Simulation summary

gaseous BaCl⁻, singlet, anion of: barium monochloride | ωB97X-D3(BJ) | Ba–Cl distance: 2.730 Å
gaseous BaCl⁺, singlet, cation of: barium monochloride | ωB97X-D3(BJ) | Ba–Cl distance: 2.549 Å